GGA-PBEsol gives intermetallic Zn₅Ag in P4/mmm (lattice parameters set to Au₅Ag values) a D(E) averaged from about 0.2 eV below to about 0.2 eV above EF of 0.349 states/eV per atom, a polarization-averaged intraband plasma energy of 9.771 eV, an in-plane Drude plasma frequency of 10.02 eV, a Drude plasma energy ħω_p along the c axis of 9.247 eV, a direction-averaged ρλ of 7.202 10⁻¹⁶ Ω m² and an in-plane ρλ product of 6.832 10⁻¹⁶ Ω m². HSE predicts that MoSi2-type Ti2Pd in I4/mmm has a D(E) averaged from about 0.2 eV below to about 0.2 eV above EF of 0.470 states/eV per atom and a Fermi velocity averaged over the Fermi surface of 5.677 10⁵ m/s. HISS predicts that LuGeS in P4/nmm has a D(E) averaged from about 0.2 eV below to about 0.2 eV above EF of 0.219 states/eV per atom. vdW-DF3-opt2 predicts that Sc3SnO in Pm-3m has a D(E) averaged from about 0.2 eV below to about 0.2 eV above EF of 0.972 states/eV per atom, a shear modulus (VRH average) of 35.88 GPa, an aggregate Young's modulus Y (VRH) of 96.81 GPa, a C11 of 141.6 GPa, a C12 of 89.37 GPa and a C44 of 44.39 GPa.